{"compound": "Ba3SrMo4O16", "space_group": "P1", "system": "hole transport", "method": "r2SCAN + SOC", "remark": "The holes are so heavy that they may hop rather than move in bands, which the calculation assumes", "900 K Seebeck coefficient when doped to 1e+18 carriers per cubic centimeter [μV K⁻¹]": 849, "900 K Seebeck coefficient when doped to 1e+19 carriers per cubic centimeter [μV K⁻¹]": 651, "900 K Seebeck coefficient when doped to 1e+20 carriers per cubic centimeter [μV K⁻¹]": 452, "900 K Seebeck coefficient when doped to 1e+21 carriers per cubic centimeter [μV K⁻¹]": 254}
{"compound": "CdIn2Se4", "space_group": "I-42m", "method": "r2SCAN and r2SCAN+rVV10", "remark": "signs depend on the cell's orientation", "electronic contribution to the Pockels coefficient r41 [pm/V]": 3.55, "electronic contribution to the Pockels coefficient r63 [pm/V]": 3.44}
{"compound": "Cs3IO5", "space_group": "Cmcm", "method": "r²SCAN", "phonon cutoff frequency [1/cm]": 764, "highest long-wavelength LO phonon frequency ω_LO [1/cm]": 764}
{"compound": "CaCrO(AsO4)", "space_group": "C2/c", "system": "T/K = 600", "method": "r2SCAN+U", "cubic-to-harmonic force ratio in percent at classical thermal displacements": 21, "100 × τ_4ph⁻¹/τ_total⁻¹ for heat-carrying modes": 16, "coherences' conductivity κ_C as a percentage of total lattice thermal conductivity": 26}
{"compound": "ZrTi7N8", "space_group": "Fm-3m", "system": "T/K = 300", "method": "r²SCAN", "remark": "metallic, and in good metals electrons carry most of the heat; the lattice part leaves out scattering by electrons, so may be too high", "κ_e (Wiedemann–Franz, 300 K) [W/m·K]": 36, "κ_lat [W/m·K]": 37, "phonon thermal conductivity of the isotopically pure crystal [W/m·K]": 42, "lattice thermal conductivity at a crystallite size of 100 nm [W/m·K]": 14, "thermal diffusivity due to phonons [mm²/s]": 12, "C_V [MJ/(m³ K)]": 3.16, "heat-capacity-weighted anharmonic linewidth-to-frequency ratio in percent": 1.3}
{"compound": "Er2O2S", "space_group": "P-3m1", "system": "at 300 K", "method": "r²SCAN", "phonon thermal conductivity in the a direction inside one 100 nm grain [W/m·K]": 11, "intragrain lattice thermal conductivity along b for a grain size of 100 nm [W/m·K]": 11, "c-axis κ_ph within one 100 nm crystallite [W/m·K]": 5.0}
{"compound": "ZnIn2Se3S", "space_group": "P1", "method": "r²SCAN", "hole Fröhlich coupling constant": 0.96, "electron Fröhlich coupling constant": 0.47}
{"compound": "Cs2KCuF6 double perovskite", "method": "HSE06", "ε_∞": 2.44, "real part of the refractive index": 1.56, "birefringence δ": 0.000, "reflectivity below the band gap": 0.048, "electronic polarizability [Å³ per formula unit]": 13.9}
{"compound": "La2AlCrO6", "space_group": "C2/m", "method": "r2SCAN+U", "remark": "without LO-TO splitting", "ω_max(Γ) [1/cm]": 757}
{"compound": "stibnite Sb2S3", "space_group": "Pnma", "method": "r2SCAN + SOC", "intrinsic electrical conductivity in the a direction divided by the relaxation time at 900 K [×10¹⁸ per Ω m s]": 0.00034, "b-axis electrical conductivity per relaxation time σ/τ of the undoped material at 900 K [×10¹⁸ per Ω m s]": 0.0038, "intrinsic c-axis conductivity normalised by the relaxation time τ at 900 K [×10¹⁸ per Ω m s]": 0.00089}
{"compound": "TeSe4", "space_group": "Cc", "method": "r2SCAN+rVV10", "total-energy difference E(nonpolar reference) − E(polar) [meV per atom]": 65.3}
{"compound": "Mg4P6ON12", "space_group": "I-43m", "method": "r²SCAN", "remark": "signs depend on the cell's orientation", "ionic contribution to the Pockels coefficient r41 [pm/V]": -0.42}
{"compound": "SrZrSe3", "space_group": "Pnma", "system": "at 300 K", "method": "r2SCAN+rVV10", "frequency ω at which the normalized cumulative κ_L reaches 50% [1/cm]": 50, "frequency ω at which the normalized cumulative κ_L reaches 90% [1/cm]": 147}
{"compound": "Ag2ScAlSe4", "space_group": "Pmn2_1", "method": "r2SCAN+rVV10", "mean on-site interatomic force constant (IFC) for Ag [N/m]": 50, "mean on-site interatomic force constant (IFC) for Sc [N/m]": 151, "mean on-site interatomic force constant (IFC) for Al [N/m]": 166, "mean on-site interatomic force constant (IFC) for Se [N/m]": 125}
{"compound": "BaBe2N2", "space_group": "I4/mcm", "system": "T/K = 600", "method": "r²SCAN", "median heat-carrier MFP [nm]": 6.1, "median v_g (heat carriers) [km/s]": 5.0, "median τ_ph (heat carriers) [ps]": 1.1}
{"compound": "CuSc5Se8", "space_group": "F-43m", "system": "T/K = 600", "method": "r²SCAN", "κ_lat [W/m·K]": 1.8, "phonon thermal conductivity of the isotopically pure crystal [W/m·K]": 1.8, "lattice thermal conductivity at a crystallite size of 100 nm [W/m·K]": 1.3, "thermal diffusivity due to phonons [mm²/s]": 1.1, "C_V [MJ/(m³ K)]": 1.68, "heat-capacity-weighted anharmonic linewidth-to-frequency ratio in percent": 4.5}